CuKNa4O2Se (P4/mmm) (uniaxial [001] strain of +3%) was studied in DFT (PBEsol) (remark: without LO-TO splitting), where its maximum zone-center phonon frequency (no LO-TO splitting) equals 623 cm-1. In2AlGaTe4 (indium aluminum gallium telluride) (I-42m) was studied in WC (remark: without LO-TO splitting), where its maximum zone-center phonon frequency (no LO-TO splitting) equals 322 cm-1. Within r2SCAN+D3(BJ), AcScSeO6 (P312) (remark: without LO-TO splitting) is found to have a maximum zone-center phonon frequency (no LO-TO splitting) of 698 cm-1. Within SevenNet-l3i5 (machine-learned potential), L10 FeNi (P4/mmm) (biaxially strained by +1.5% in the (110) plane) (remark: without LO-TO splitting) is found to have a maximum zone-center phonon frequency (no LO-TO splitting) of 226 cm-1. Within rVV10, S2Sb (C2/m) ((001)-plane biaxial strain: +1%, cell clamped out of plane) (remark: without LO-TO splitting) is found to have a maximum zone-center phonon frequency (no LO-TO splitting) of 440 cm-1. B2InP3 (P3m1) was studied in SevenNet-0 (machine-learned potential) (remark: without LO-TO splitting), where its maximum zone-center phonon frequency (no LO-TO splitting) equals 674 cm-1. Pb3SeSnTe3 (P4/mmm) (biaxially strained by +3% in the (001) plane) was studied in DFT (PBEsol) (remark: without LO-TO splitting), where its maximum zone-center phonon frequency (no LO-TO splitting) equals 122 cm-1. Al3BNP3 (Cm) was studied in DFT (PBEsol) (remark: without LO-TO splitting), where its maximum zone-center phonon frequency (no LO-TO splitting) equals 724 cm-1. Al2Mg2S2Se3 (P-3m1) (uniaxial [1-100] strain of -1.5%) was studied in rVV10 (remark: without LO-TO splitting), where its maximum zone-center phonon frequency (no LO-TO splitting) equals 547 cm-1. Within PET-OMAD-S (machine-learned potential), Ti3Au (P4/mmm) (+2% biaxial strain in the (001) plane, other dimensions held) (remark: without LO-TO splitting) is found to have a maximum zone-center phonon frequency (no LO-TO splitting) of 242 cm-1. Rb3LuBr6 (R-3) was studied in r2SCAN meta-GGA (remark: without LO-TO splitting), where its maximum zone-center phonon frequency (no LO-TO splitting) equals 168 cm-1. Within PET-OMAD-S (machine-learned potential), BaMgTe2 (barium magnesium telluride) (R-3m) (remark: without LO-TO splitting) is found to have a maximum zone-center phonon frequency (no LO-TO splitting) of 202 cm-1. Cs2LuAgBr6 (Fm-3m) was studied in r2SCAN meta-GGA (remark: without LO-TO splitting), where its maximum zone-center phonon frequency (no LO-TO splitting) equals 187 cm-1. CsKAg2O4 (C2) was studied in r2SCAN+D3(BJ) (remark: without LO-TO splitting), where its maximum zone-center phonon frequency (no LO-TO splitting) equals 597 cm-1. Within BEEF-vdW, RbY2AgS4 (rubidium yttrium silver sulfide) (P-6m2) (remark: without LO-TO splitting) is found to have a maximum zone-center phonon frequency (no LO-TO splitting) of 306 cm-1. Within HSE06 hybrid DFT, BiCu2LaO2S2 (P4mm) (same cell size and shape as LaCu2BiO2Se2) (remark: without LO-TO splitting) is found to have a maximum zone-center phonon frequency (no LO-TO splitting) of 449 cm-1. Within DFT (PBEsol), YPd4CuGa2 intermetallic (P4/mmm) (remark: without LO-TO splitting) is found to have a maximum zone-center phonon frequency (no LO-TO splitting) of 221 cm-1. Within DFT (PBEsol), PbMgSnSe3 (lead magnesium tin selenide) (Imm2) (remark: without LO-TO splitting) is found to have a maximum zone-center phonon frequency (no LO-TO splitting) of 212 cm-1. Ba3Ta2O8 (barium tantalum oxide) (R-3m) was studied in DFT (PBEsol) (remark: without LO-TO splitting), where its maximum zone-center phonon frequency (no LO-TO splitting) equals 868 cm-1. Within HSE06 hybrid DFT, La2InSn3Al4 intermetallic (Amm2) (remark: without LO-TO splitting) is found to have a maximum zone-center phonon frequency (no LO-TO splitting) of 267 cm-1. Within HSE03, TiSi2-type titanium digermanide (remark: without LO-TO splitting) is found to have a maximum zone-center phonon frequency (no LO-TO splitting) of 318 cm-1. Within HSE06 hybrid DFT, Ba4Ge3O10 (I4/mmm) (uniaxial [110] strain of +0.75%) (remark: without LO-TO splitting) is found to have a maximum zone-center phonon frequency (no LO-TO splitting) of 630 cm-1. Within PET-OMat-S (machine-learned potential), Sc4Au3In intermetallic (R-3m) ((10-10)-plane biaxial strain: +2%, cell clamped out of plane) (remark: without LO-TO splitting) is found to have a maximum zone-center phonon frequency (no LO-TO splitting) of 197 cm-1. GaNa3O8P2 (C2/m) (same cell size and shape as Na3InP2O8) was studied in r2SCAN meta-GGA (remark: without LO-TO splitting), where its maximum zone-center phonon frequency (no LO-TO splitting) equals 1158 cm-1. LaBiO4 (lanthanum bismuth oxide) (C2/c) was studied in DFT (PBEsol) (remark: without LO-TO splitting), where its maximum zone-center phonon frequency (no LO-TO splitting) equals 605 cm-1. Within HSE06 hybrid DFT, Cu2In intermetallic (C2/c) (biaxially strained by +1.2% in the (010) plane) (remark: without LO-TO splitting) is found to have a maximum zone-center phonon frequency (no LO-TO splitting) of 194 cm-1. Within DFT (PBEsol), FK2O2Rh (P-3m1) (remark: without LO-TO splitting) is found to have a maximum zone-center phonon frequency (no LO-TO splitting) of 503 cm-1. Within r2SCAN meta-GGA, CsIF6 (cesium hexafluoroiodate(V)) (R-3) (biaxially strained by +2% in the (10-10) plane) (remark: without LO-TO splitting) is found to have a maximum zone-center phonon frequency (no LO-TO splitting) of 564 cm-1. Within rVV10, Na2PtI6 (sodium platinum iodide) (R-3) (uniaxial [11-20] strain of +1.5%) (remark: without LO-TO splitting) is found to have a maximum zone-center phonon frequency (no LO-TO splitting) of 163 cm-1. AgZn2AlS4 (I-42m) was studied in r2SCAN meta-GGA (remark: without LO-TO splitting), where its maximum zone-center phonon frequency (no LO-TO splitting) equals 447 cm-1. AsBa4BrSe2 (P2/m) (same cell size and shape as Ba4AsSe2Cl) was studied in DFT (PBEsol) (remark: without LO-TO splitting), where its maximum zone-center phonon frequency (no LO-TO splitting) equals 143 cm-1. Within r2SCAN meta-GGA, TiPdNiGa intermetallic (F-43m) (remark: without LO-TO splitting) is found to have a maximum zone-center phonon frequency (no LO-TO splitting) of 229 cm-1.